shorted capacitor with a tetragonal PbTiO3 (001) ferroelectric layer (P4mm) on SrRuO3(001) with SrO termination and under Au(001), 17 cation planes thick, ending in TiO2, cubic perovskite SrRuO3 and fcc Au strained to fit the film, abrupt single-domain model, polarized away from the top interface, reached by spontaneous reversal from the opposite polarity, at the interface that the polarization points toward
functional: r²SCAN+rVV10
remark: not checked against measurements; the top electrode is strained by up to 5.7%; the film reconstructed here
areal density of Ti(film)–O(electrode) contacts: 6.6 per nm²
shortest Ti(film)–O(electrode) distance: 1.80 Å
mean contact distance between the film's titanium and the electrode's oxygen atoms: 1.80 Å
areal density of O(film)–Sr(electrode) contacts: 26.6 per nm²
shortest O(film)–Sr(electrode) distance: 2.97 Å
mean contact distance between the film's oxygen and the electrode's strontium atoms: 2.97 Å